Simulation summary

Formula  Symmetry  Case  Method  Remark  Result
amorphous SiO2 surface with an OH density of 4.1 nm⁻²  -  reaction O-[C5H13O2Si]* + MoO2Cl2 → O-MoOCl2(O[C5H13O2Si])* at a full inhibitor layer of trimethoxy(propyl)silane (bound by Si(nPr)(OMe)3 + H* → SiC5H13O2* + CH4O; 2.8 per nm²), less one molecule per cell,, 1.45 nm² supercell, gas pressure 10 Pa  transition-state theory on optB88-vdW//r2SCAN+rVV10  not checked against measurements; from a constrained structure, not a true saddle; one patch of a glass that a learned potential made; the slab has a lower form; the true top may be higher; with estimated vibrations  log10 of the first-order rate constant for reaction of the adsorbed species, in s⁻¹, at 400 °C 2.2
zinc-blende InP  F-43m  Si_{In} defect  HSE  -  distance between Si and its nearest neighbor P in the +1 charge state 2.32 Å; Si dopant offset from the lattice site at q = +1 0.01 Å